Simulation summary

Calculations on FeCo3 (Fm-3m) with r²SCAN, from the optical spectrum yield a conduction-electron plasma energy of 8.13 eV.

With r²SCAN+rVV10, from the optical spectrum, we obtain for ZrTi2Bi (Cmcm) a conduction-electron plasma energy of 2.99 eV.

Calculations on HfCoSi (Pnma) with r²SCAN, from the optical spectrum yield a conduction-electron plasma energy of 1.84 eV.

With r²SCAN, from the optical spectrum, we obtain for ZrTaC2 (I41/amd) a conduction-electron plasma energy of 6.10 eV.

Calculations on YMg2Pd5 (I4/mmm) with r²SCAN, from the optical spectrum yield a conduction-electron plasma energy of 4.46 eV.

With r²SCAN, from the optical spectrum, we obtain for TiV2N (P4/nmm) a conduction-electron plasma energy of 3.03 eV.

With r²SCAN, from the optical spectrum, we obtain for LaGeSi (Imma) a conduction-electron plasma energy of 4.70 eV.

With r²SCAN, from the optical spectrum, we obtain for La3AlC3 (Pmma) a conduction-electron plasma energy of 2.55 eV.

Calculations on HfZr4C4 (I4/m) with r²SCAN, from the optical spectrum yield a conduction-electron plasma energy of 3.39 eV.

With r²SCAN, from the optical spectrum, we obtain for alpha′-FeCo a conduction-electron plasma energy of 7.16 eV.

Calculations on K3Tl4Te4 (Immm) (wavelength: 555, thickness: 200) with PBEsol, from the optical spectrum yield a conduction-electron plasma energy of 2.44 eV.

With r²SCAN, from the optical spectrum, we obtain for TiTa3 (Amm2) a conduction-electron plasma energy of 5.47 eV.

Calculations on Ta5GaSn2 (I4/mcm) with r²SCAN, from the optical spectrum yield a conduction-electron plasma energy of 3.15 eV.

Calculations on Fe3Co7 (P4/mmm) with r²SCAN+rVV10, from the optical spectrum yield a conduction-electron plasma energy of 7.10 eV.

Calculations on Ti2CdC (P63/mmc) with r²SCAN, from the optical spectrum yield a conduction-electron plasma energy of 4.18 eV.

With r²SCAN+rVV10, from the optical spectrum, we obtain for Ca3Au (Pnma) a conduction-electron plasma energy of 2.90 eV.

With r²SCAN+rVV10, from the optical spectrum, we obtain for HfGe (Pnma) a conduction-electron plasma energy of 2.67 eV.

Calculations on MnB4 (Pnnm) with r²SCAN, from the optical spectrum yield a conduction-electron plasma energy of 2.49 eV.

Calculations on Pd4Zn9 (I-42m) with r²SCAN, from the optical spectrum yield a conduction-electron plasma energy of 4.69 eV.

With r²SCAN, from the optical spectrum, we obtain for InV2O5 (Cmcm) a conduction-electron plasma energy of 1.54 eV.

Calculations on ThRu2Si2 (I4/mmm) with r²SCAN, from the optical spectrum yield a conduction-electron plasma energy of 4.51 eV.

With r²SCAN, from the optical spectrum, we obtain for Zr2ZnN (Cmcm) a conduction-electron plasma energy of 3.16 eV.

With r²SCAN, from the optical spectrum, we obtain for K2SnBi (Pbcm) (wavelength: 633, thickness: 10) a conduction-electron plasma energy of 2.19 eV.

With r²SCAN+D4, from the optical spectrum, we obtain for Bi3Se4 (R-3m) a conduction-electron plasma energy of 3.02 eV.

With r²SCAN, from the optical spectrum, we obtain for SnTe2 (P-3m1) a conduction-electron plasma energy of 6.45 eV.

Calculations on LiCu3Ge (P21/m) with r²SCAN, from the optical spectrum yield a conduction-electron plasma energy of 6.10 eV.

Calculations on FeNi2B (Pnma) with r²SCAN, from the optical spectrum yield a conduction-electron plasma energy of 2.99 eV.

Calculations on Zr3S4 (Cmmm) with r²SCAN, from the optical spectrum yield a conduction-electron plasma energy of 5.10 eV.

Calculations on TaAl5 (P6322) with r²SCAN, from the optical spectrum yield a conduction-electron plasma energy of 3.87 eV.

With r²SCAN+rVV10, from the optical spectrum, we obtain for Ni3TeSe (P21/m) a conduction-electron plasma energy of 2.85 eV.

Calculations on La3RhSn (Pnma) with r²SCAN, from the optical spectrum yield a conduction-electron plasma energy of 1.62 eV.

Calculations on Ca2Ni2Cu (Immm) with r²SCAN, from the optical spectrum yield a conduction-electron plasma energy of 3.87 eV.